DFT results

AgV₂S₄ (P3m1) | r²SCAN+rVV10 | interlayer sliding barrier: 2.60 meV/Å^2 | barrier height for layer gliding (at the higher-barrier gap where there are two): 2.60 meV/Å^2
SrCu (P6₃/mmc) | r²SCAN | interlayer sliding barrier: 1.28 meV/Å^2 | barrier height for layer gliding (at the higher-barrier gap where there are two): 1.28 meV/Å^2